First-principles data

BaNiIrSi2 [I-4m2]
functional: DFT (r2SCAN)
interband contribution to ε2 at 3 eV: 9.2
interband contribution to ε2 at 5 eV: 6.1

ZrNiRhZn [I-4m2]
functional: DFT (r2SCAN)
remark: metallic, and in good metals electrons carry most of the heat
ratio of bulk modulus to shear modulus: 2.93
longitudinal sound velocity vL: 5.29 km s⁻¹
transverse acoustic velocity: 2.56 km s⁻¹
mean sound speed: 2.88 km s⁻¹
Debye temperature θD: 350 K
κL,min: 0.97 W/m-K